At the DFT-r2SCAN level, orthorhombic Sr3Ca4Au4 (#71) shows a plasma frequency of 3.11 eV, an rms band velocity at the Fermi level of 3.96 ×10⁵ m/s, a figure of merit ρ0λ of 22.7 ×10⁻¹⁶ Ω m², a ħω_p,min of 2.98 eV, a largest intraband plasma frequency of 3.24 eV and a ρλ product along the best axis of 21.3 ×10⁻¹⁶ Ω m².
At the r2SCAN+rVV10 level, tetragonal AgMg2GeTe4 (#121) shows a plasma frequency of 1.67 eV, an rms band velocity at the Fermi level of 2.59 ×10⁵ m/s, a figure of merit ρ0λ of 48.1 ×10⁻¹⁶ Ω m², a ħω_p,min of 1.18 eV, a largest intraband plasma frequency of 1.86 eV and a ρλ product along the best axis of 40.0 ×10⁻¹⁶ Ω m².
At the DFT-r2SCAN level, orthorhombic BaAgGe (#44) shows a plasma frequency of 2.02 eV, an rms band velocity at the Fermi level of 4.92 ×10⁵ m/s, a figure of merit ρ0λ of 64.2 ×10⁻¹⁶ Ω m², a ħω_p,min of 1.65 eV, a largest intraband plasma frequency of 2.26 eV and a ρλ product along the best axis of 53.4 ×10⁻¹⁶ Ω m².
At the DFT-r2SCAN level, monoclinic CaIrZnAl (#12) shows a plasma frequency of 3.99 eV, an rms band velocity at the Fermi level of 4.95 ×10⁵ m/s, a figure of merit ρ0λ of 17.2 ×10⁻¹⁶ Ω m², a ħω_p,min of 2.05 eV, a largest intraband plasma frequency of 4.97 eV and a ρλ product along the best axis of 10.6 ×10⁻¹⁶ Ω m².
At the DFT-r2SCAN level, hexagonal Ti4CuC2S (#187) shows a plasma frequency of 3.00 eV, an rms band velocity at the Fermi level of 3.22 ×10⁵ m/s, a figure of merit ρ0λ of 19.2 ×10⁻¹⁶ Ω m², a ħω_p,min of 2.31 eV, a largest intraband plasma frequency of 3.29 eV and a ρλ product along the best axis of 16.4 ×10⁻¹⁶ Ω m².
According to r2SCAN+U+rVV10, Ag2CoF5 (Pbam) has a plasma frequency of 0.95 eV, an rms band velocity at the Fermi level of 0.79 ×10⁵ m/s, a figure of merit ρ0λ of 49.4 ×10⁻¹⁶ Ω m², a ħω_p,min of 0.42 eV, a largest intraband plasma frequency of 1.38 eV and a ρλ product along the best axis of 25.6 ×10⁻¹⁶ Ω m².
At the DFT-r2SCAN level, cubic IrPt7 (#225) shows a plasma frequency of 7.01 eV, an rms band velocity at the Fermi level of 4.02 ×10⁵ m/s and a figure of merit ρ0λ of 4.53 ×10⁻¹⁶ Ω m².
At the DFT-r2SCAN level, monoclinic HfTi2Au6 (#12) shows a plasma frequency of 2.08 eV, an rms band velocity at the Fermi level of 2.14 ×10⁵ m/s, a figure of merit ρ0λ of 26.7 ×10⁻¹⁶ Ω m², a ħω_p,min of 1.93 eV, a largest intraband plasma frequency of 2.19 eV and a ρλ product along the best axis of 25.0 ×10⁻¹⁶ Ω m².